At the r²SCAN level, tetragonal WMnIr$_2$ (P4/mmm, tetragonal) shows a resistivity times mean free path along worst axis of 9.97 ×10⁻¹⁶ Ω m² and a spin polarisation of current of -23 %.
At the r²SCAN level, ScMg2Ir2 (Cmmm) shows a states at Fermi level with spin-orbit coupling of 0.31 per eV per atom and a cohesive energy with spin-orbit coupling of 4.61 eV/atom.
According to HSE06, monoclinic C$_3$H$_{16}$N$_2$O$_8$P$_2$ (C2/c, monoclinic) has a calculated band gap of 7.69 eV.
According to r²SCAN, Mg8Rh2In (C2/m) has a states at the Fermi level per eV per atom of its element (Rh 4d) of 0.26, a states at the Fermi level per eV per atom of its element (In 5s) of 0.040 and a states at the Fermi level per eV per atom of its element (In 5p) of 0.69.